First-principles data

Q: What does AMSET without the carriers' screening of phonons (r2SCAN's bands fitted to HSE06's, with spin-orbit coupling) give for tetragonal CuCd₂GaTe₄ [I-42m, tetragonal]?
A: The n-type Seebeck coefficient S (10¹⁹ cm⁻³, 600 K, AMSET) is -147 uV/K, the intrinsic electron–polar-phonon scattering rate at 600 K is 35.9 per ps, the fraction of electron scattering due to polar phonons in the pure crystal at 600 K is 93 % and the electrical conductivity σ calculated with AMSET for 10¹⁹ cm⁻³ electron doping at 600 K is 314 S/cm.

Q: What does AMSET without the carriers' screening of phonons (r2SCAN's bands fitted to HSE06's, with spin-orbit coupling) give for tetragonal Ag₂CdSiTe₄ [I-4, tetragonal]?
A: The n-type Seebeck coefficient S (10¹⁹ cm⁻³, 600 K, AMSET) is -166 uV/K and the intrinsic electron–polar-phonon scattering rate at 600 K is 37.8 per ps.

Q: What does AMSET without the carriers' screening of phonons (r2SCAN's bands fitted to HSE06's, with spin-orbit coupling) give for ScAlCO [R-3m] (temperature: 600, bands: hse06, carriers: electrons, doping: 19)?
A: The n-type Seebeck coefficient S (10¹⁹ cm⁻³, 600 K, AMSET) is -405 uV/K, the maximum n-type power factor at 600 K (AMSET) is 19.1 μW/(cm K²), the (S²σ)_max along the best-performing axis (n-type, T = 600 K, AMSET) is 28.5 μW/(cm K²), the AMSET n-type PF_best/PF_worst at 600 K and the optimal doping for the best axis is 36.8 and the maximum figure of merit zT under electron doping at 600 K using an assumed lattice thermal conductivity is 0.73.

Task: estimate the AMSET without the carriers' screening of phonons (r2SCAN's bands fitted to HSE06's, with spin-orbit coupling) result for rhombohedral ordered Sn₀.₅Ge₀.₅Te [R3m, rhombohedral].
Answer: n-type Seebeck coefficient S (10¹⁹ cm⁻³, 600 K, AMSET) -305 uV/K, intrinsic electron–polar-phonon scattering rate at 600 K 30.8 per ps, fraction of electron scattering due to polar phonons in the pure crystal at 600 K 78 % and electrical conductivity σ calculated with AMSET for 10¹⁹ cm⁻³ electron doping at 600 K 337 S/cm